Compound	Space group	Case	Functional	Remark	Surface energy [J/m²]
rock-salt SnSe(110)	-	slab thickness = 14.7 Å	PBE	doubtful: it includes the strain energy of another functional's geometry	0.31
mitrofanovite Pt3Te4	R-3m	(10-11) surface, 3.4 Å film	PBE	-	0.41
Heusler ZnCo2Ge(110)	-	slab thickness = 4.0 Å	LDA	-	1.84
ordered TaAs1.5P0.5(010)	Cm, monoclinic	slab thickness = 10.0 Å	r2SCAN	doubtful: it includes the strain energy of another functional's geometry	1.82
lanthanum copper germanide (LaCu2Ge2)	I4/mmm, tetragonal	(100) surface plane, slab thickness = 4.2 Å	PBEsol	-	1.41
Au-Ag compound AuAg2	P-3m1, trigonal	(0001) surface plane, slab thickness = 21.7 Å	PBEsol	doubtful: it includes the strain energy of another functional's geometry	1.08
α-KHF2	I4/mcm	(100) surface, 10.9 Å film	PBE	doubtful: it includes the strain energy of another functional's geometry	0.27
2H-AlP(10-10)	-	slab thickness = 16.7 Å	PBEsol	-	0.88